First-principles data

At the rev-vdW-DF2//r2SCAN+rVV10 level, the reaction SnCl2(g) → SnCl2* (addition to dangling bonds; the Sn atom bridges the two sites) at the two atoms of one dimer (bare Si and bare Si) on bare Si(001)-2×1 surface (2.36 nm² surface cell) (remark: not checked against measurements; other bonds change too) shows a ΔE_rxn from the separated reactants to the product of -1.99 eV. According to transition-state theory on ωB97M-V//PBE0-D3(BJ), the gas-phase reaction AsH2(vinyl) → AsH3 + C2H2 (remark: not checked against measurements) has a lg(k∞/s⁻¹) at T = 200 °C of -27.4, a lg(k∞/s⁻¹) at T = 300 °C of -20.3 and a lg(k∞/s⁻¹) at T = 400 °C of -15.3. According to r2SCAN+rVV10//rev-vdW-DF2, the surface reaction CH2C(O)CCHCHC(ads) + O(ads) → CHC(O)CCHCHC(ads) + OH(ads) on Rh(211) (remark: not checked against measurements; the slab's lower magnetic state isn't used) has a reaction energy with each species adsorbed separately of -0.25 eV. At the transition-state theory on r2SCAN+rVV10 level, the reaction [C4H9S]* + Ru(EtCp)2 → EtCp* + [C4H9S]Ru(EtCp) (Ru(EtCp)2 = bis(ethylcyclopentadienyl)ruthenium) at a full inhibitor layer of butanethiol (bound by BuSH → C4H9S* + ½ H2; 5.6 per nm²), less one molecule per cell, on clean TiN(100) (surface cell area 1.78 nm², p = 10 Pa) (remark: not checked against measurements; from a constrained structure, not a true saddle; the reference layer relaxed to a lower form; with estimated vibrations) shows a lg(A/s⁻¹) for the forward reaction of the adsorbed reactant, T = 250 °C of 13.5 and a log10 of the forward rate constant from the adsorbed state (s⁻¹) at 250 °C of -31.8. At the PBEsol + Boltzmann transport with a constant mean free path level, La2CCl [R-3m] (relaxed using the r2SCAN functional) (remark: the same calculation in r2SCAN missed its lab check; so anisotropic that a polycrystal's value can lie far from the mean) shows an ordinary RH (B ∥ a, B → 0, 295 K) of -2.87 ×10⁻¹⁰ m³/C, a low-field ordinary Hall coefficient RH at 295 K for B ∥ c of -4.79 ×10⁻¹⁰ m³/C and a low-field ordinary Hall constant at 295 K, averaged over field directions (positive if hole-like) of -3.51 ×10⁻¹⁰ m³/C. At the transition-state theory on ωB97M-V//r2SCAN+rVV10 level, pinacolborane adsorbed on methylated amorphous SiO2 (a model of SiOCH), with 2.8 Si-CH3 and 1.4 OH per nm² (1.45 nm² cell, gas at 10 Pa) (remark: not checked against measurements; one patch of a glass that a learned potential made; the slab may have a lower form) shows a lg θeq for molecular adsorption at 250 °C, with no reactions considered of -6.1. At the scalar-relativistic r2SCAN level, an isolated system of one neutral bromine atom and one neutral tungsten atom (lowest state found, φ defined by V(r) = (Z_1Z_2e²/4πε_0r)φ(r)) (remark: not checked against measurements) shows a screening function at r = 0.35 Å of 0.0830, a screening function at r = 0.4 Å of 0.0648, a screening function at r = 0.45 Å of 0.0514, a screening function at r = 0.5 Å of 0.0410, a screening function at r = 0.6 Å of 0.0257 and a screening function at r = 0.7 Å of 0.0167. According to r2SCAN+rVV10, the reaction O-H* + Zr(NMe2)4 → O-Zr(NMe2)3* + HNMe2 (Zr(NMe2)4 = tetrakis(dimethylamido)zirconium) at a full inhibitor layer of (dimethylamino)trimethylsilane (bound by SiMe3(NMe2) + H* → SiC3H9* + C2H7N; 3.0 per nm²) on hydroxylated monoclinic ZrO2 (-111) surface with a bridging OH density of 4.5 nm⁻² (1.33 nm² supercell) (remark: not checked against measurements) has a ΔEr for forming the adsorbed products from the non-interacting reactants of 2.63 eV and an overall reaction energy, separated reactants to separated products of 1.38 eV.